Calculated properties

- fluorinated silicate glass (SiOF) containing 7 at.% F (Si36F8O68 cell), one HCl molecule, at one cell's bottleneck, centred 2.53 Å from the nearest atom of the undisturbed glass, closest contact H to F 1.75 Å: transition-state theory on r2SCAN+rVV10 (remark: not checked against measurements; the glass is a bond-switching model; may hold only below about 10^5 Pa; uncertain by an order of magnitude or more; a real film may be far more permeable) cell-specific log10 permeability (mol/(m s Pa), dilute gas, T = 25 °C) -20.0
- low-density a-InGaZnO4 (ρ = 4.75 g/cm³), In atom (with a share of the trapped electrons; neighbours O at 2.14, 2.19, 2.19 and 2.36 Å; nearest metal Ga at 2.74 Å; 3.66 Å from the defect) at interstitial H (charge -1; as a hydroxyl; nearest metals In at 2.7 Å, In at 2.8 Å, In at 2.8 Å, Ga at 2.8 Å and Ga at 2.9 Å): LAK on r2SCAN geometries (remark: such values missed their lab check, which had only other elements; a learned potential made the glass; it may ionize in a larger cell; metals trap two of the electrons, and in HSE06 such forms are almost never as stable as charge +1; includes a lasting rearrangement of the glass) ¹¹⁵In quadrupolar coupling constant C_Q -197 MHz, EFG asymmetry parameter η 0.49